With r2SCAN+rVV10, we obtain for rhombohedral CuLaO3 a total magnetic moment per atom of 0.00 μ_B/atom. Calculations on the (12-1) surface of LaGd7Ga8O24 (Cm) with r2SCAN yield an E_surf of 1.37 J m⁻². With r2SCAN+U, we obtain for triclinic MoCu7Y24O48 (P1, no. 1) a mean atomic volume of 13.0 Å^3/atom. Experimentally, YSb (Fm-3m) has a bulk modulus of 58 GPa. With r2SCAN+rVV10, we obtain for rock-salt YSb (Fm-3m) a compression modulus of 66 GPa. With r2SCAN, we obtain for monoclinic Ga12Si36C36AsN11 (Cm, no. 8) a calculated E_gap of 2.76 eV. With r2SCAN, we obtain for Ti7P4 (C2/m) a D_calc of 4.67 g/cm³, an energy relative to competing phases of -10 meV per atom, an E_coh of 5.44 eV atom⁻¹ and a density of states at the Fermi level of 0.64 per eV per atom. With rev-vdW-DF2, we obtain for CaH (R-3m) a mean atomic volume of 20.0 Å^3/atom. Calculations on monoclinic WMgYNaO6 (Pc, no. 7) with r2SCAN yield a mean atomic volume of 11.4 Å^3/atom. Calculations on NaIrB (Fmmm) with r2SCAN yield a mean atomic volume of 14.7 Å^3/atom. With r2SCAN, we obtain for the (100) face of cubic Nb2BaO6 (Fm-3m, no. 225) (atoms: as cut) an ionization energy (IE) calculated with a semilocal XC functional of 5.89 eV and a CBM depth below vacuum (semi-local functional) of 4.01 eV. With r2SCAN, we obtain for the (11-20) face of rhombohedral Al2Cd2O5 (R3m, no. 160) an E_surf of 0.42 J m⁻². Calculations on triclinic TaLi7O6 (P1, no. 1) with r2SCAN yield a D_calc of 4.33 g/cm³, an energy relative to competing phases of 15 meV per atom and an E_coh of 4.97 eV atom⁻¹. Calculations on GeCN3H6I3 (P21/c) with r2SCAN+rVV10 yield a D_calc of 3.37 g/cm³, an energy relative to competing phases of 30 meV per atom and an E_coh of 3.54 eV atom⁻¹. Calculations on the (21-1) face of monoclinic VTaTi4 (C2/m, no. 12) with r2SCAN yield an E_surf of 1.98 J m⁻². With r2SCAN+rVV10, we obtain for the (201) face of cubic RhAsTe (P213, no. 198) an E_surf of 1.42 J m⁻². Calculations on cubic GdNaCs2Br6 (Fm-3m, no. 225) with r2SCAN (remark: the magnetic order is undecided) yield a maximum local moment m_max of 6.97 μB, a spontaneous magnetization of 0.22 T and a lowest energy among non-FM spin configurations, referenced to FM of 0.0 meV per magnetic atom.